Simulation summary

The (11-20) surface of GaAl3N2P2 (space group P3m1) (5.2 Å film) was studied in r²SCAN, where its E<sub>surf</sub> equals 0.8 J/m2.

A (110) slab of tetragonal Sc<sub>5</sub>Ru<sub>4</sub>Ga (space group No. 123) (9.1 Å slab) was studied in r2SCAN+rVV10, where its E<sub>surf</sub> equals 2.2 J/m2.

Within HSEsol, a (10-10) slab of trigonal ZrGe<sub>2</sub>O<sub>6</sub> (space group No. 162) (12.7 Å slab) (remark: doubtful: it includes the strain energy of another functional's geometry) is found to have an E<sub>surf</sub> of 1.8 J/m2.

Within r²SCAN, the (010) surface of NiAgCu2Al6 (space group Cm) (4.1 Å film) is found to have an E<sub>surf</sub> of 1.2 J/m2.

Within Stillinger-Weber (force field), the (100) surface of CdZn2S3 (space group Imm2) (9.7 Å film) is found to have an E<sub>surf</sub> of 1.1 J/m2.

Within HSE, a (101) slab of tetragonal La<sub>4</sub>AgAl (space group No. 123) (10.9 Å slab) (remark: doubtful: it includes the strain energy of another functional's geometry) is found to have an E<sub>surf</sub> of 0.9 J/m2.

Within r²SCAN, a (11-20) slab of rhombohedral Ba<sub>2</sub>Pt<sub>2</sub>Al (space group No. 166) (6.5 Å slab) is found to have an E<sub>surf</sub> of 0.6 J/m2.

A (100) slab of tetragonal KAg<sub>2</sub>SbSe<sub>4</sub> (space group No. 121) (14.0 Å slab) was studied in r²SCAN (remark: doubtful: the cells may differ in a second way, such as a distortion that only some of them made, so their differences needn't come from the stated change), where its E<sub>surf</sub> equals 0.1 J/m2.

A (110) slab of tetragonal VNi<sub>2</sub>Ga (space group No. 123) (3.7 Å slab) was studied in r²SCAN, where its E<sub>surf</sub> equals 2.0 J/m2.

A (100) slab of monoclinic RbNaZnS<sub>2</sub> (space group No. 15) (10.1 Å slab) was studied in MS1 (remark: doubtful: it includes the strain energy of another functional's geometry), where its E<sub>surf</sub> equals 0.5 J/m2.

Within PET-MAD-S 1.6 (machine-learned potential), a (010) slab of orthorhombic Cu<sub>2</sub>SiS<sub>2</sub>Se (space group No. 44) (16.5 Å slab) is found to have an E<sub>surf</sub> of 0.3 J/m2.

A (110) slab of tetragonal Co<sub>2</sub>CuAl<sub>4</sub> (space group No. 139) (9.8 Å slab) was studied in EAM (force field), where its E<sub>surf</sub> equals 1.3 J/m2.

Within r²SCAN, a (100) slab of orthorhombic Hg<sub>2</sub>SeTe (space group No. 31) (9.0 Å slab) is found to have an E<sub>surf</sub> of 0.1 J/m2.

Within PET-OMat-S (machine-learned potential), a (11-20) slab of rhombohedral In<sub>2</sub>Ga<sub>2</sub>N<sub>3</sub>As (space group No. 160) (3.5 Å slab) is found to have an E<sub>surf</sub> of 0.5 J/m2.

A (100) slab of orthorhombic Mg<sub>2</sub>Cd<sub>3</sub>Te<sub>5</sub> (space group No. 44) (9.2 Å slab) was studied in HISS (remark: doubtful: it includes the strain energy of another functional's geometry), where its E<sub>surf</sub> equals 0.3 J/m2.

Within vdW-DF2, a (11-20) slab of rhombohedral CoNi<sub>2</sub>Zn (space group No. 166) (7.5 Å slab) (remark: doubtful: it includes the strain energy of another functional's geometry) is found to have an E<sub>surf</sub> of 1.2 J/m2.

The (110) surface of orthorhombic NiGe (space group Pnma) (8.7 Å film) was studied in BEEF-vdW (remark: doubtful: it includes the strain energy of another functional's geometry), where its E<sub>surf</sub> equals 1.6 J/m2.

A (001) slab of orthorhombic Ti<sub>2</sub>MoC<sub>3</sub> (space group No. 62) (9.1 Å slab) was studied in HSE (remark: doubtful: it includes the strain energy of another functional's geometry), where its E<sub>surf</sub> equals 3.5 J/m2.

A (100) slab of Ruddlesden-Popper Ba<sub>2</sub>ZrO<sub>4</sub> (4.2 Å slab) was studied in r²SCAN, where its E<sub>surf</sub> equals 0.8 J/m2.

A (100) slab of tetragonal Rh<sub>2</sub>CoSn (space group No. 139) (8.0 Å slab) was studied in WC (remark: doubtful: it includes the strain energy of another functional's geometry), where its E<sub>surf</sub> equals 2.0 J/m2.

The (110) surface of Sc5As4S (space group I4/m) (12.0 Å film) was studied in DFT-LDA (remark: doubtful: it includes the strain energy of another functional's geometry), where its E<sub>surf</sub> equals 1.3 J/m2.

The (11-20) surface of GdTlSe2 (space group R-3m) (8.3 Å film) was studied in HSE (remark: doubtful: it includes the strain energy of another functional's geometry), where its E<sub>surf</sub> equals 0.5 J/m2.

The (010) surface of Ba2HgAsSb (space group P21/m) (14.1 Å film) was studied in PET-OMat-S (machine-learned potential), where its E<sub>surf</sub> equals 0.5 J/m2.

Within GGA-PBEsol, a (001) slab of monoclinic Sr<sub>3</sub>Au<sub>2</sub>Ga<sub>4</sub> (space group No. 12) (16.9 Å slab) is found to have an E<sub>surf</sub> of 0.5 J/m2.

Within GGA-PBEsol, a (10-10) slab of hexagonal LiPrGe (space group No. 189) (6.2 Å slab) (remark: doubtful: the cell may not be fully relaxed) is found to have an E<sub>surf</sub> of 1.2 J/m2.

A (110) slab of monoclinic CsPdBr<sub>3</sub> (space group No. 15) (6.3 Å slab) was studied in DFT-LDA (remark: doubtful: it includes the strain energy of another functional's geometry), where its E<sub>surf</sub> equals 0.2 J/m2.

Within GGA-PBEsol, a (010) slab of triclinic Cd<sub>3</sub>Hg<sub>2</sub>STe<sub>4</sub> (space group No. 1) (6.7 Å slab) is found to have an E<sub>surf</sub> of 0.3 J/m2.

Within r²SCAN, the (100) surface of PdAu2Al6 (space group Immm) (4.2 Å film) is found to have an E<sub>surf</sub> of 1.3 J/m2.

Within r2SCAN+SOC, a (101) slab of tetragonal Ti<sub>5</sub>In<sub>4</sub>Al (space group No. 123) (11.6 Å slab) (remark: doubtful: it includes the strain energy of another functional's geometry) is found to have an E<sub>surf</sub> of 1.7 J/m2.

A (11-20) slab of hexagonal NaBeP (space group No. 194) (5.5 Å slab) was studied in SOGGA, where its E<sub>surf</sub> equals 1.1 J/m2.

The (100) surface of InAu5Sb2 (space group P21/m) (9.7 Å film) was studied in GGA-PBEsol, where its E<sub>surf</sub> equals 0.5 J/m2.

Within EAM (force field), a (11-20) slab of hexagonal close-packed Ni (3.7 Å slab) is found to have an E<sub>surf</sub> of 2.1 J/m2. As measured, Ni (Fm-3m) has a mean surface energy of 2.28 J/m² (crystal-vapor).